Calculations on a C atom (in C7H13N2Zr; bonded to 3 H and N; one of 2 alike) of the adsorbed product of the step O-Zr(C5H5)(NMe2)2* + NH3 → O-Zr(C5H5)(NH2)(NMe2)* + HNMe2 (earlier: ZrCp(NMe2)3 binds at O-H and loses NMe2 as HNMe2) on α-cristobalite SiO2 (101) with silanol number αOH = 4.9 nm⁻² (single silanols) (adsorbed at an areal density of 0.61/nm²) with HSE06 ΔSCF on r2SCAN+rVV10 geometries (remark: not checked against measurements; the product may have lower forms) yield a XPS chemical shift of C 1s relative to carbon bonded to 3 H and N in gaseous cyclopentadienyl tris(dimethylamino)zirconium of 0.49 eV.
With rev-vdW-DF2, we obtain for the band of the scissor of NH2 bonded to Si (one mode per cell) at the reacting site after the step N-HfCl3* + N2H4 → N-HfCl2(NHNH2)* + HCl (earlier: HfCl4 binds at N-H and loses Cl as HCl) on β-Si3N4(0001) with surface densities of 6.0 nm⁻² for NH2 and 6.0 nm⁻² for NH (cell covering 1.5 square nanometres) (remark: such values missed their lab check in r2SCAN+rVV10; the product may have lower forms) a harm. freq. of 1532 1/cm.
Calculations on the reaction (CH3)2NNH2* → N(CH3)2* + NH2* on Ru(0001) precovered with 1.3 hfac per nm² (1.59 nm² cell, hfac: hexafluoroacetylacetonate) with harmonic transition-state theory on rev-vdW-DF2 (remark: this method missed its lab check on clean surfaces' barriers; any barrier to entering the layer is left out; may be too fast, as any rise to the separated fragments isn't counted) yield a log₁₀ of the reaction probability per gas-surface collision at 300 °C, without blocking by the layer of 0.0.
With HSE06, we obtain for Y on Al's site next to interstitial N in wurtzite AlN [P63mc] (charge +1, spin 1, about C1 symmetry, nucleus: N with 4 Al at 1.85 to 1.91 Å, 3.61 Å from the atom with the most spin) a l = 1 component of the spin population in the atom's PAW sphere of 0.023 electrons.
Calculations on Y substituting for Ta in amorphous Ta50N32O18 (mean across local environments, one per site) with RPBE on r2SCAN geometries (remark: not checked against measurements; a learned potential made the glass) yield an energy of substitution with Y and Ta chemical potentials taken from the bulk elements of -0.18 eV.
Calculations on an O vacancy with 2 neighboring O replaced by 2 N, near the a-HfO2/a-In2O3 interface (depth in a-In2O3 = 6.5 Å, relative to interface 1) with HSE06 (remark: one site in one model; involves a charge at which two N have bonded as N2 or its anion; the defect moves or rebonds away from this site) yield a total spin magnetic moment (q = +5) of 1 μB and a highest Hirshfeld atomic spin density, on N, q = +5 of 0.34 μB.
Calculations on a Ti atom (in Cl2HOTi; bonded to O and 2 Cl, and to 2 O of the surface) of the adsorbed product of the step O-TiCl3* + H2O → O-TiCl2(OH)* + HCl (earlier: TiCl4 binds at O-H and loses Cl as HCl) on hydroxylated anatase TiO2(001), with 4.7 terminal OH per nm² (coverage 0.78 per nm²) with r2SCAN+rVV10 (remark: the real surface's full reconstruction is left out; the product may have lower forms) yield a length of the Ti–Cl bond of 2.24 Å.
With PBEsol ΔSCF on r2SCAN+rVV10 geometries, we obtain for a Cl atom (bonded to Si, and to Zr of the surface; Cl-Si 2.15 Å, Cl-surface Zr 2.81 Å) of intact adsorbed SiHCl3 on bare monoclinic ZrO2(-111) (coverage 0.75 per nm²) (remark: not checked against measurements; at best metastable, as a reacted form is lower) a Cl 2p3/2 XPS chemical shift referenced to the Cl atom bonded to Si in the free SiHCl3 molecule of -1.65 eV.
Calculations on the gas-phase reaction Ga(C5Me5) → Ga + C5Me5 with a collision-limit estimate on CCSD(T)//PBE0-D3(BJ) (remark: not checked against measurements) yield a log10 of the upper limit to the high-pressure-limit rate constant (s⁻¹) at 200 °C of -19.7, a log10 of the upper limit to the high-pressure-limit rate constant (s⁻¹) at 300 °C of -13.3 and a log10 of the upper limit to the high-pressure-limit rate constant (s⁻¹) at 400 °C of -8.8.
With HSE06, we obtain for a Sb-for-La substitution in C-type lanthanum sesquioxide (at the 8a Wyckoff position, CN = 6 (O), d_avg = 2.45 Å, Δμi = 0 for all exchanged species, referenced to the pure elements) (remark: a hybrid suits this metal reservoir poorly; not checked against measurements) a formation energy (EF = Eg/2) of 5.86 eV, a most stable charge state with the Fermi level at midgap of 2 e, an E_f(q = +2, EF = E_VBM) of 0.92 eV, an E_f(q = 0, EF = E_VBM) of 6.32 eV and an E_f(q = -2, EF = E_VBM) of 14.20 eV.
With r2SCAN+rVV10, we obtain for the reaction SiH3CH3(g) → SiH2CH3* + H* (dissociative adsorption) at two top atoms that face each other across a trough (bare Si and bare Si) on otherwise H-terminated Si(110) (cell cross-section 1.25 nm² parallel to the surface) a ZPE shift of the forward reaction barrier, from the adsorbed state of -0.02 eV, a ZPE correction to the apparent activation barrier, measured from the separated reactants of 0.01 eV, a ZPE correction to the adsorption energy of the unreacted adsorbed state of 0.03 eV and a ZPE contribution to the overall reaction energy, from the separated reactants to the product of 0.06 eV.
With LC-ωPBE-D3(BJ)/SMD//B3LYP-D4, we obtain for the wet-etch step in which HF in water breaks the Ge-O bond of Ge(OH)3-OSiH3 (cluster model of the oxide formed on SiGe) (no additional explicit H2O molecules, 1 mol/L etchant, associative route) (remark: this method missed its lab check) a G(reactant complex) − G(separated reactants) at 25 °C of 5.9 kJ mol⁻¹, a Gibbs free energy of the first transition state (Ge-F bond formation and H transfer) relative to the separated reactants at 25 °C of 71.0 kJ mol⁻¹, a ΔG(INT1, adduct) at 25 °C relative to separated reactants of -6.1 kJ mol⁻¹, a relative Gibbs energy of TS2 (hydrogen transfer, 25 °C, separated reactants as zero) of 72.0 kJ mol⁻¹, a relative free energy at 25 °C of the adduct formed as the second intermediate, with the sum of the isolated reactants set to zero of 11.5 kJ mol⁻¹ and a Gibbs energy ΔG of the Ge–O bond-breaking transition state TS3 at 25 °C referenced to infinitely separated reactants of 12.1 kJ mol⁻¹.